| Formula | Symmetry | Functional | no(589 nm) | Index of refraction for c-polarized light (589 nm) |
|---|---|---|---|---|
| LaCeO2S | P3m1 | r2SCAN shifted to the HSE06 gap | 2.21 | 2.20 |